First-principles data

We ran r2SCAN+D3(BJ) on the (11-20) InGa2BAs4 surface (R3m, no. 160) (3.9 Å thick) (remark: doubtful: it includes the strain energy of another functional's geometry) and found that its surface formation energy is 0.49 J/m^2.
We ran hybrid DFT (HSE06) on the W_Bi defect in La3BiO (lanthanum bismuth oxide) (R-3m, no. 166) (substituted fraction x = 1/7) and found that its average DOS within approximately ±0.4 eV of the Fermi level is 0.715 states/eV per atom.
When the (110) hafnium silicate surface (I41/amd, no. 141) (7.0 Å thick) is calculated with PBE0@PBE, the E_vac − E_CBM is 2.64 eV.
We ran DFT (PBEsol) on the (100) face of WAlO4 (tungsten aluminum oxide) (Cmmm, no. 65) (6.3 Å thick) and found that its average DOS within approximately ±0.2 eV of the Fermi level is 0.158 states/eV per atom.
When CsK3Te2Cl8I4 (P-4m2) is calculated with hybrid DFT (HSE06), the optical transition energy (median) is 5.606 eV.
We ran r2SCAN+SOC on a neutral Ni-on-Sn antisite (6-fold site) in Ni3Sn4 (R-3m) (28-atom cell, Sn-rich) (remark: doubtful: it includes the strain energy of another functional's geometry) and found that its E_f is 2.57 eV.
We ran PBEsol+U on La3O8 (lanthanum oxide) (P-31m, no. 162) and found that its average DOS within approximately ±0.4 eV of the Fermi level is 1.638 states/eV per atom.
When the Cd_Li defect in ordered K2.5Li0.5Sb (R-3m, no. 166) (substituted fraction x = 1/4) is calculated with DFT (PBEsol) (remark: doubtful), the ΔE_sub is 0.78 eV.
We ran hybrid DFT (HSE06) on the Pt_Pd defect (site 1 of 2) in NbWPd2Si2 (niobium tungsten palladium silicide) (P21/m, no. 11) (substituted fraction x = 1/8) and found that its average DOS within approximately ±0.4 eV of the Fermi level is 0.340 states/eV per atom.
We ran DFT (PBEsol) on the neutral Vac_C defect (next to 3 Hf, 2 Nb and 1 Ti) in TiHf2NbC4 (titanium hafnium niobium carbide) (P2/m, no. 10) (vs. pure elements, 32 atoms/cell) and found that its E_f is 0.98 eV.
When Hf6MnVN2 (Amm2) is calculated with DFT (PBEsol), the V/N is 15.6 Å3/atom.
We ran optPBE-vdW on the (10-10) intermetallic AuPd2InSn2 surface (P-3m1, no. 164) (15.9 Å thick) (remark: doubtful: it includes the strain energy of another functional's geometry) and found that its surface formation energy is 0.42 J/m^2.
When a neutral P-on-In antisite (site 1 of 3) in InAlP2 (Cm) (36-atom cell) is calculated with evGW@r2SCAN (remark: doubtful), the theoretical widest band gap in the vicinity of the Fermi level is 1.146 eV. When Al0.5In0.5P (alloy, F-43m) is measured, the smallest direct gap is 2.61 eV (film, 6e+17 carriers per cm³, p-type cladding layer in laser structure, photoreflectance).
When the (110) face of RhPtGe (rhodium platinum germanide) (F-43m, no. 216) (8.1 Å thick) is calculated with MS-PBEl, the average DOS within approximately ±0.2 eV of the Fermi level is 0.516 states/eV per atom.
We ran hybrid DFT (HSE06) on the (101) intermetallic Ta5RhPt4 surface (P4/mmm, no. 123) (5.5 Å thick) and found that its work function is 4.66 eV.
We ran DFT (r2SCAN) on the (010) surface of Hf2Au8Zn (Immm) (9.8 Å film) and found that its average nearest-neighbor distance ⟨dNN⟩ is 2.706 angstrom, its distance between the top and bottom atomic planes of the slab is 9.580 angstrom and its minimum distance between any two atoms is 2.463 angstrom.